{"formula": "Hg2Zn2S3Te", "sg": "R3m", "xc": "r2SCAN", "density ρ [g/cm³]": 6.341, "mean NN distance [angstrom]": 2.446, "length of lattice vector a [angstrom]": 4.084, "lattice constant c [angstrom]": 41.11, "average nearest-neighbor distance at the 4-coordinate Hg site [angstrom]": 2.660}
{"formula": "In5PAs4", "sg": "Imm2", "xc": "r2SCAN", "density ρ [g/cm³]": 5.380, "mean NN distance [angstrom]": 2.611, "length of lattice vector a [angstrom]": 4.293, "length of lattice vector b [angstrom]": 21.46, "lattice constant c [angstrom]": 6.063, "average nearest-neighbor distance at the 4-coordinate In site [angstrom]": 2.628}
{"formula": "Zr6VSb2", "sg": "P-62m", "xc": "r2SCAN", "density ρ [g/cm³]": 7.107, "mean NN distance [angstrom]": 2.859, "length of lattice vector a [angstrom]": 7.765, "lattice constant c [angstrom]": 3.767, "average nearest-neighbor distance at the 6-coordinate V site [angstrom]": 2.660}
{"formula": "Al4P3Bi", "sg": "I-42m", "xc": "r2SCAN", "density ρ [g/cm³]": 3.726, "mean NN distance [angstrom]": 2.418, "length of lattice vector a [angstrom]": 5.683, "lattice constant c [angstrom]": 11.31, "average nearest-neighbor distance at the 4-coordinate Al site [angstrom]": 2.462}
{"formula": "In4HgTe3", "sg": "Cmmm", "xc": "r2SCAN", "density ρ [g/cm³]": 7.180, "mean NN distance [angstrom]": 3.087}
{"formula": "FePt3", "sg": "I4/mmm", "lab value": "FePt3 (isoferroplatinum, Pm-3m): density 18.41 g/cm³ (calculated from X-ray cell)", "xc": "PBEsol", "density ρ [g/cm³]": 18.59, "mean NN distance [angstrom]": 2.725, "length of lattice vector a [angstrom]": 3.856, "lattice constant c [angstrom]": 7.703, "average nearest-neighbor distance at the 12-coordinate Pt site [angstrom]": 2.725}
{"formula": "Ga2GeTe", "sg": "Pmn21", "xc": "r2SCAN", "density ρ [g/cm³]": 5.283, "mean NN distance [angstrom]": 2.503, "length of lattice vector a [angstrom]": 4.220, "length of lattice vector b [angstrom]": 8.500, "lattice constant c [angstrom]": 5.953}
{"formula": "C6H8Ga2O4", "sg": "P-1", "xc": "rVV10", "density ρ [g/cm³]": 2.361, "mean NN distance [angstrom]": 1.164, "length of lattice vector a [angstrom]": 5.022, "length of lattice vector b [angstrom]": 5.077, "lattice constant c [angstrom]": 8.367, "average nearest-neighbor distance at the 3-coordinate Ga site [angstrom]": 1.922}